Simulation summary

Task: estimate the r2SCAN+rVV10 result for the (100) surface of Rh4Ni5 (I4/mmm) (15.5 Å film).
Answer: work function 4.4 eV